{"compound": "SrNbNO2", "space_group": "Ima2", "method": "GGA-PBEsol", "mean atomic volume [Å³/atom]": 13}
{"compound": "NbS2", "space_group": "R3m", "method": "rev-vdW-DF2", "calculated electronic band gap [eV]": 0.0, "experiment": "NbS2 (phase not stated): band gap = 0 eV (a metal, no gap)"}
{"compound": "Cr2WCo5", "space_group": "Cmmm", "method": "GGA-PBEsol", "E_f [eV atom⁻¹]": 0.1}
{"compound": "Ba2CuP2", "space_group": "Cmc21", "method": "r²SCAN", "longest P–X distance (X = first-shell neighbor) [Å]": 2.317}
{"compound": "In7P4As3", "space_group": "R3m", "method": "HSE", "calculated direct band gap [eV]": 0.768}
{"compound": "InGaS3", "space_group": "P61", "system": "at 1.5 GPa", "method": "r²SCAN", "electron effective mass m* [m_e]": 0.25}
{"compound": "Ti3B2O", "space_group": "C2/m", "method": "r²SCAN", "B_0 [GPa]": 202}
{"compound": "Sr4CdS5", "space_group": "I4/mmm", "method": "PET-OMat-S (machine-learned potential)", "mean atomic volume [Å³/atom]": 27}